Simulation summary

Task: estimate the HSE06 result for Al-site Nb (NbAl) in YAl₃N₄ (Cm, No. 8) (atomically ordered alloy, substitution at the 2a Wyckoff site, 4 neighbouring N atoms, average site–N distance 1.95 Å).
Answer: PL band width W(300 K) for hole capture by the +1 state 0.61 eV

Task: estimate the DD-RSH-CAM result for Mg-site Ag (AgMg) in ordered Mg₀.₇₅Cd₀.₂₅Te (P-43m, No. 215) (atomically ordered alloy) (remark: this method missed its lab check on levels).
Answer: 300 K emission peak width (FWHM) for capture of a CBM electron by the 0 charge state 0.27 eV

Task: estimate the DD-RSH-CAM result for Ga-site Re (ReGa) in corundum-type gallium oxide.
Answer: 300 K emission peak width (FWHM) for capture of a CBM electron by the +2 charge state 0.76 eV

Q: What does HSE06 give for Ir on Si's site in HfSiO4 (I41/amd)?
A: The PL band width W(300 K) for hole capture by the -1 state is 0.65 eV.

Q: What does DD-RSH-CAM give for B-site Au (AuB) in cubic boron arsenide?
A: The PL band width W(300 K) for hole capture by the -1 state is 0.21 eV.

Task: estimate the HSE06 result for Ge on Sb's site in Al2SbAs (P-4m2) (an ordered alloy) (remark: not converged with the cell's size; not checked against measurements).
Answer: 300 K emission peak width (FWHM) for capture of a CBM electron by the 0 charge state 0.30 eV

Task: estimate the DD-RSH-CAM result for In-site K (KIn) in ordered In₀.₂₅Al₀.₇₅As (P-43m, No. 215) (atomically ordered alloy).
Answer: 300 K emission peak width (FWHM) for capture of a CBM electron by the -1 charge state 0.24 eV

Q: What does HSE06 give for Sc-site Rh (RhSc) in bixbyite scandium oxide (at the 8a Wyckoff position with 6 O nearest neighbours, average distance 2.12 Å)?
A: The PL band width W(300 K) for hole capture by the -1 state is 0.79 eV.

Task: estimate the HSE06 result for Zn-site Cr (CrZn) in ordered Mg₀.₅Zn₀.₅Se (P-4m2, No. 115) (atomically ordered alloy) (remark: this method missed its lab check on levels).
Answer: 300 K emission peak width (FWHM) for capture of a CBM electron by the +1 charge state 0.36 eV

Q: What does HSE06 give for Ge-site Pt (PtGe) in alpha-quartz germanium dioxide (P3₁21, No. 152)?
A: The PL band width W(300 K) for hole capture by the -1 state is 0.66 eV.

Q: What does HSE06 give for Zn-site Ba (BaZn) in zinc orthostannate (Zn₂SnO₄) (P4₁22, No. 91) (4c Wyckoff site, 4 O neighbors, mean distance 1.99 Å) (remark: a charge may not be stable)?
A: The 300 K emission peak width (FWHM) for capture of a CBM electron by the +1 charge state is 0.52 eV.

Q: What does DD-RSH-CAM give for Ga-site Ag (AgGa) in luzonite Ga₀.₇₅Al₀.₂₅As (P-43m, No. 215) (atomically ordered alloy) (remark: a charge may not be stable)?
A: The 300 K emission peak width (FWHM) for capture of a CBM electron by the -1 charge state is 0.18 eV.